Calculated properties

crystal; space group; method; ΔE_hull [meV/atom]; atomisation energy per atom [eV per atom]; calculated density [g/cm3]
ZrSeS; #186; r²SCAN+rVV10; 5; 5.60; 4.56